Calculated properties

formula  space group  system  theory  remark  result
cubic palladium  #225  H_{i} diffusion, tunneling neglected, 1 bar H2, assuming a dilute solution and no compound formation  RPBE + harmonic transition-state theory on rescaled r2SCAN geometries and vibrations  the same calculation in r2SCAN missed its lab check on activation energies; run without spin, though r2SCAN would give the crystal moments; beyond the dilute limit, so only a formal value  base-10 logarithm of the permeability in atoms per meter per second at 100 °C 16.9
quartz (silica)  #154  H interstitial paired with a Sn-for-Si substitution, charge -1, C1 symmetry, local vibrational mode: the highest of 2, mainly a stretch of O-H  RPBE at r2SCAN's lattice  rough, as the stretch pulls hard on its neighbours  harmonic vibrational frequency (72-site supercell, single k-point) 3013 cm⁻¹
tetragonal (P42/nmc) ZrO2 with Cr on 12.5% of the cation sites and compensating vacancies on 3.12% of the O sites  -  stress-free, one quasi-random Zr28Cr4O62 cell  LDA  the same calculation in r2SCAN+rVV10 missed its lab check; the tetragonal cell is distorted, and is tetragonal only on average  energy above the polar orthorhombic phase (Pca2_1) -28.9 meV per formula unit
orthorhombic titanium disilicide  #70  F bound to the Ti vacancy, 1 Si and 1 Ti around F, counting Ti vacancy formation relative to pure Ti, F supplied by HF with loss of H2  r2SCAN  not checked against measurements  heat of solution without zero-point correction 5.02 eV; zero-point-corrected energy of solution ΔE_sol 4.96 eV
Al-substituted polar orthorhombic Hf0.5Zr0.5O2 with Al on 6.25% of cation sites and 1.56% of the O sites vacant to compensate it  -  epitaxially strained to the (111) plane of the polar phase at +2% biaxial strain, in its own lowest-energy orientation, single Hf15Zr15Al2O63 SQS  r2SCAN  not checked against measurements  pseudocubic short-axis length 5.075 Å; intermediate pseudocubic lattice parameter 5.083 Å; pseudocubic long-axis length 5.292 Å
perovskite-type BaTiO3 in which hafnium replaces 7 of the titanium atoms in 8 formula units  -  one quasi-random cell, stress-free, space group Pm-3m, pseudocubic axes a ≤ b ≤ c  r2SCAN+rVV10  this method missed its lab check  soft-mode wavenumber along a 62 cm⁻¹; polar soft-mode frequency ωSM along b 62 cm⁻¹; soft-mode wavenumber along c 62 cm⁻¹; fraction of the a-axis ionic permittivity due to the soft mode 0.72; fraction of the b-axis ionic permittivity due to the soft mode 0.72; soft-mode share of the c-axis lattice permittivity 0.72
gaseous Nb(OEt)2  -  name: diethoxoniobium  binary-encounter-Bethe (BEB) theory on Hartree-Fock orbitals with an ωB97M-V threshold  not checked against measurements; Hartree-Fock's electronic state may differ from DFT's  8 eV total electron ionisation (EI) cross-section 0.328 Å²; 10 eV total electron ionisation (EI) cross-section 0.878 Å²; 12 eV total electron ionisation (EI) cross-section 1.56 Å²; 15 eV total electron ionisation (EI) cross-section 3.31 Å²; 20 eV total electron ionisation (EI) cross-section 7.12 Å²; 30 eV total electron ionisation (EI) cross-section 12.8 Å²
single In atom on free-standing ML 1H-MoS2 with one empty S column  -  where the atom settles on the sheet  r2SCAN+rVV10  -  Bader charge of In 0.56 e; μ_In (Hirshfeld) 0.00 μB; total magnetic moment 1 μB; minimum In–Mo distance 3.38 Å
Rh thermal ALD process [RhCl(CO)2]2/SiH4 on Rh(111)  -  doses: 10 Pa for 2 s then 100 Pa for 10 s, with 5 s purges  a mean-field microkinetic model on optB88-vdW//rev-vdW-DF2 (worse than guessing on published processes)  this model missed its lab check; the model has no sink for the precursor's carbon, so any that stays limits growth; some by-products' volatility is assumed; unlimited, CVD-like growth from an endless supply of gas, with solid Rh2Si favoured  net Rh growth per cycle at 200 °C 33 atoms/nm²
a free-standing (011) film of 8 cation layers cut from monoclinic (P21/c) HfO2  -  1×2 cell, bare  r2SCAN+rVV10  not checked against measurements  effective coordination number (ECN) in cation layer 1 from the surface, top and bottom averaged 5.3; effective coordination number (ECN) in cation layer 2 from the surface, top and bottom averaged 6.4; effective coordination number (ECN) in cation layer 3 from the surface, top and bottom averaged 6.8; effective coordination number (ECN) in cation layer 4 from the surface, top and bottom averaged 6.8
gas-phase DEA reaction AlH2Cl + e⁻ → AlH2 + Cl⁻  -  -  ωB97M-V//ωB97X-D3(BJ)  not checked against measurements  0 K thermochemical threshold energy 1.63 eV
amorphous indium gallium zinc oxide with an atomic ratio of In:Ga:Zn = 1:3:6  -  O atom (bonded to 2 Ga and 1 Zn; 2.86 Å from the defect) at an O vacancy holding two H (charge +2; as one H on metal and a hydroxyl; the missing O was bonded to 1 Ga and 3 Zn; nearest metals Ga at 1.7 Å, Zn at 2.0 Å, Zn at 2.1 Å, Zn at 2.4 Å and Ga at 3.3 Å)  r2SCAN  such values missed their lab check; a learned potential made the glass; includes a lasting rearrangement of the glass  ¹⁷O NMR quadrupolar coupling parameter C_Q 5.00 MHz; electric field gradient asymmetry parameter 0.45
Mo(NH3)Cl3(ad) → Mo(NH2)Cl3(ad) + H(ad) on β-Mo2N(001) (Mo/N-terminated)  -  -  optB88-vdW//rev-vdW-DF2  this method puts whole depositions too far uphill  ΔEr (each adsorbed species calculated separately) -0.71 eV
Zn-Si co-doped wurtzite AlN with 4.17% Zn and 4.17% Si on the cation sites  -  zero stress, single Al44Zn2Si2N48 SQS, monodomain state  PBEsol  the same calculation in r2SCAN+rVV10 missed its lab check  piezoelectric coefficient d33 5.7 pm/V; piezoelectric coefficient d31 -2.4 pm/V; piezoelectric coefficient d15 -3.1 pm/V; film piezoelectric modulus d33,f under substrate clamping, along c 4.27 pm/V
hydrogen transfer from adsorbed CH3CH2CH3 to the Si-terminated TiSi(210) surface (b < c < a setting) to form adsorbed CH3CH2CH2  -  -  optB88-vdW//rev-vdW-DF2  not checked against measurements  ΔEr (each adsorbed species calculated separately) 0.52 eV
amorphous indium gallium zinc oxide with an atomic ratio of In:Ga:Zn = 1:2:1  -  In atom (bonded to 5 O at 2.08 to 2.20 Å), pristine structure from quench run 3  r2SCAN  such values missed their lab check, which had only other elements; a learned potential made the glass; the sign means little, as η is near 1  ¹¹⁵In C_Q 170 MHz; electric field gradient asymmetry parameter 0.98
solid Nb4Cl16F4  -  molecular crystal, space group P-1, 1 formula unit per primitive cell  PBE0-D4//rev-vdW-DF2  the same calculation in rev-vdW-DF2 missed its lab check on differences between like compounds; melting and decomposition are ignored  common logarithm of the equilibrium vapor pressure in Pa at 25 °C 0.8; common logarithm of the equilibrium vapor pressure in Pa at 75 °C 2.8; common logarithm of the equilibrium vapor pressure in Pa at 125 °C 4.3; solid–vapour equilibrium temperature at 1 Torr 329 K
gas-phase dissociative electron attachment e⁻ + In(CH2Ph)Cl2 → In(CH2Ph)Cl + Cl⁻  -  -  B2GP-PLYP-D3(BJ)//ωB97X-D3(BJ)  not checked against measurements  0 K thermochemical threshold energy 0.22 eV
4H-SiC(0001) surface covered with H atoms  -  neutral N atom on Si's site, A_cell = 0.98 nm²  r2SCAN+rVV10  includes a rearrangement of the surface; the dopant has lost some of that site's bonds  mean length of the N atom's bonds to the host (in the top atomic layer) 1.53 Å; mean length of the N atom's bonds to the host (in the third atomic layer) 1.56 Å
gaseous Ti(OtBu)2  -  name: bis(tert-butoxo)titanium  ωB97X-D3(BJ)  -  Ti–O distance (center to ligand) 1.818 Å; θ(O–Ti–O) 166 degrees
bare GaAs(110)  -  etch step (*AsF)(*F)GaF2 → the surface without it + GaF3(g) (GaF3 leaving; once the site has reacted with 3 F2), 1.35 nm² cell  r2SCAN+rVV10  not checked against measurements; the products lie above the transition state; the saddle covers only part of the step  forward activation energy 0.31 eV; overall activation barrier including product desorption (maximum energy increase from any state to a subsequent one) 1.58 eV
gas-phase reaction HN(CH3)2 → CH3NCH2 + H2  -  -  transition-state theory on ωB97M-V//PBE0-D3(BJ) with Lindemann falloff  this method missed its lab check on main-group rates  base-10 logarithm of the reaction rate constant in s⁻¹ at 300 °C in N2 at 100 Pa -25.6
amorphous indium gallium zinc oxide with an atomic ratio of In:Ga:Zn = 2:1:1  -  O atom (bonded to 1 In, 1 Ga and 1 Zn; 3.32 Å from the defect) at interstitial H (charge -1; as a hydroxyl; nearest metals Ga at 2.4 Å, In at 2.7 Å, In at 2.9 Å, Zn at 2.9 Å and In at 3.1 Å)  HSE06 on r2SCAN geometries  such values missed their lab check; a learned potential made the glass; the structure isn't a minimum in HSE06; it may ionize in a larger cell; metals trap two of the electrons, and in HSE06 such forms are almost never as stable as charge +1; includes a lasting rearrangement of the glass  ¹⁷O NMR quadrupolar coupling parameter C_Q 5.66 MHz
amorphous indium gallium zinc oxide with an atomic ratio of In:Ga:Zn = 1:1:2  -  O atom (bonded to 1 Ga and 2 Zn; to 1 In, 1 Ga and 2 Zn without the defect; 2.70 Å from the defect) at an O vacancy holding two H (charge 0; as two H on metals; the missing O was bonded to 3 In and 1 Zn; nearest metals In at 2.1 Å, Zn at 2.3 Å, In at 2.5 Å, In at 2.6 Å and Zn at 3.4 Å)  HSE06 on r2SCAN geometries  such values missed their lab check; a learned potential made the glass; includes a lasting rearrangement of the glass  ¹⁷O NMR quadrupolar coupling parameter C_Q 5.83 MHz